{"formula": "intermetallic Ti2VRh9", "sg": "P-3m1", "xc": "optB88-vdW", "average DOS within approximately ±0.4 eV of the Fermi level [states/eV per atom]": 0.818}
{"formula": "ordered Zr0.75Ti0.25TaSi", "sg": "I4mm", "xc": "r2SCAN+SOC", "average DOS within approximately ±0.4 eV of the Fermi level [states/eV per atom]": 0.428, "energy of mixing ΔE_mix (reference states: ZrTaSi and TiTaSi, both in space group P4/nmm) [meV per atom]": 12.79}
{"formula": "TiMoSi4C6", "sg": "Pmm2", "xc": "DFT-HSE06", "average DOS within approximately ±0.4 eV of the Fermi level [states/eV per atom]": 0.147}
{"formula": "Zr2Pt2Se7Te", "sg": "P3m1", "case": "+1.5% uniaxial strain along [1-100]", "xc": "TM", "average DOS within approximately ±0.4 eV of the Fermi level [states/eV per atom]": 0.250}
{"formula": "intermetallic Ir2AgAuSn8", "sg": "I4/mmm", "case": "sheared by +2.25% between the [001] and [100] axes", "xc": "vdW-DF-cx", "average DOS within approximately ±0.4 eV of the Fermi level [states/eV per atom]": 0.443}
{"formula": "nickel aluminum germanide (Ni2AlGe)", "sg": "P4/mmm", "xc": "DFT (LDA)", "average DOS within approximately ±0.4 eV of the Fermi level [states/eV per atom]": 0.334}
{"formula": "calcium gold silicide (CaAu2Si2)", "sg": "Fmmm", "xc": "DFT-PBEsol", "average DOS within approximately ±0.4 eV of the Fermi level [states/eV per atom]": 0.297}
{"formula": "intermetallic La4AgAl", "sg": "P4/mmm", "xc": "revTPSS", "average DOS within approximately ±0.4 eV of the Fermi level [states/eV per atom]": 1.184}
{"formula": "Lu3ScZn2In2", "sg": "I4mm", "xc": "DFT-r2SCAN", "average DOS within approximately ±0.4 eV of the Fermi level [states/eV per atom]": 0.561, "highest phonon frequency at q = 0 for the cell used in the calculation [cm⁻¹]": 203.8, "energy of mixing ΔE_mix (reference states: Sc2ZnIn and Lu2ZnIn, both in space group P4/mmm) [meV per atom]": 3.427}
{"formula": "rock-salt AlP", "sg": "Fm-3m", "xc": "DFT-HSE06", "remark": "doubtful", "average DOS within approximately ±0.4 eV of the Fermi level [states/eV per atom]": 0.220}
{"formula": "zinc molybdenum selenide (ZnMoSe4)", "sg": "P2/c", "xc": "OFR2", "average DOS within approximately ±0.4 eV of the Fermi level [states/eV per atom]": 0.457}
{"formula": "intermetallic CoCu2Al3", "sg": "C2/m", "xc": "DFT-r2SCAN", "average DOS within approximately ±0.4 eV of the Fermi level [states/eV per atom]": 0.369, "highest phonon frequency at q = 0 for the cell used in the calculation [cm⁻¹]": 358.2}
{"formula": "Zr3Hf2NbN6", "sg": "P3m1", "xc": "HSEsol", "average DOS within approximately ±0.4 eV of the Fermi level [states/eV per atom]": 0.283}
{"formula": "Mn6Bi3Se2S", "sg": "C2/m", "xc": "DFT-r2SCAN", "remark": "not the ground state", "average DOS within approximately ±0.4 eV of the Fermi level [states/eV per atom]": 0.275, "spin polarisation near the Fermi level [%]": 11.15, "highest phonon frequency at q = 0 for the cell used in the calculation [cm⁻¹]": 199.4, "largest atomic spin magnetic moment [μB]": 4.407, "energy of mixing ΔE_mix (reference states: Mn2BiS and Mn2BiSe, both in space group R-3m) [meV per atom]": 2.361}
{"formula": "MnAu4", "sg": "C2/m", "xc": "DFT-r2SCAN", "remark": "not the ground state", "average DOS within approximately ±0.4 eV of the Fermi level [states/eV per atom]": 0.319, "highest phonon frequency at q = 0 for the cell used in the calculation [cm⁻¹]": 163.1, "largest atomic spin magnetic moment [μB]": 4.403, "lab value": "MnAu4 (I4/m): ordered moment = 4.15 μB (for Mn, ordered alloy)"}
{"formula": "intermetallic La5YAu4Zn2", "sg": "I4mm", "xc": "DFT-PBEsol", "average DOS within approximately ±0.4 eV of the Fermi level [states/eV per atom]": 0.886}
{"formula": "SrMgPdSnGe", "sg": "C222_1", "xc": "DFT-PBEsol", "average DOS within approximately ±0.4 eV of the Fermi level [states/eV per atom]": 0.406, "Hill shear modulus [GPa]": 27.87, "E_VRH [GPa]": 73.07, "highest phonon frequency at q = 0 for the cell used in the calculation [cm⁻¹]": 289.1, "energy of mixing ΔE_mix (reference states: SrMgPdGe2 and SrMgPdSn2, both in space group I-4m2) [meV per atom]": 4.153, "ν_VRH": 0.311}
{"formula": "ordered Al0.375In0.625", "sg": "Amm2", "xc": "vdW-DF-C09", "average DOS within approximately ±0.4 eV of the Fermi level [states/eV per atom]": 0.464}
{"formula": "ruthenium platinum oxide (RuPtO4)", "sg": "Cmmm", "xc": "DFT-r2SCAN", "remark": "doubtful: the cells may be in different spin or electronic states, so their differences needn't come from the stated change", "average DOS within approximately ±0.4 eV of the Fermi level [states/eV per atom]": 0.518}
{"formula": "ordered TiNb0.5Ta1.5N3", "sg": "R3", "xc": "DFT-PBEsol", "average DOS within approximately ±0.4 eV of the Fermi level [states/eV per atom]": 0.392, "Hill shear modulus [GPa]": 231.0, "E_VRH [GPa]": 559.8, "c11 [GPa]": 572.5, "c12 [GPa]": 168.5, "c13 [GPa]": 172.6}
{"formula": "intermetallic PdPt5Cu2", "sg": "I4/mmm", "xc": "DFT-r2SCAN", "remark": "doubtful", "average DOS within approximately ±0.4 eV of the Fermi level [states/eV per atom]": 0.814}
{"formula": "intermetallic Rh2InSn3", "sg": "Fmm2", "xc": "DFT-r2SCAN", "average DOS within approximately ±0.4 eV of the Fermi level [states/eV per atom]": 0.422, "Hill shear modulus [GPa]": 53.53, "E_VRH [GPa]": 139.9, "highest phonon frequency at q = 0 for the cell used in the calculation [cm⁻¹]": 224.7, "ν_VRH": 0.307, "longitudinal wave speed cL in a polycrystal [km/s]": 4.491}
{"formula": "Ir3Te8", "sg": "R-3", "xc": "HSE12s", "average DOS within approximately ±0.4 eV of the Fermi level [states/eV per atom]": 0.303}
{"formula": "intermetallic Hf3Ni6Zn2Ga", "sg": "Immm", "xc": "DFT (LDA)", "average DOS within approximately ±0.4 eV of the Fermi level [states/eV per atom]": 0.670}